First-principles data

We ran r2SCAN on HSE06 geometries on interstitial Tc in diamond cubic Si in Fd-3m (charge -1, spin 1, about Td symmetry, nucleus: Si with 4 Si at 2.35 to 2.38 Å and 1 Tc at 2.72 Å, 2.72 Å from the atom with the most spin, mean of 6 alike) (remark: sensitive to the k-mesh; the isotropic part lacks core polarization) and found that its isotropic ²⁹Si hyperfine coupling a is 12.9 MHz and its axial ²⁹Si hyperfine coupling b (A∥ = a + 2b) is -0.53 MHz.